First-principles data

* a free-standing (100) film of 6 cation layers cut from polar orthorhombic (Pca21) ZrO2, polar axis c, with 3 H2O taken up on each face per 26 Å² cell: one-shot HSE06 on r2SCAN+rVV10 orbitals and geometries (remark: the same calculation in r2SCAN+rVV10 missed its lab check; the bare film is only metastable) adsorption energy per H₂O relative to the bare film (negative if favorable) -0.894 eV